When Pt$_{2}$Ge$_{3}$ (Pnma) (+1.6% uniaxial strain along [001]) is calculated with r²SCAN, the theoretical E$_{gap}$ is 0.0 eV. We ran PBE+D3(BJ) on SnZrSe$_{4}$ (P$\bar{3}$m1) (+2% biaxial strain in the (0001) plane, other dimensions held) and found that its theoretical E$_{gap}$ is 0.2 eV.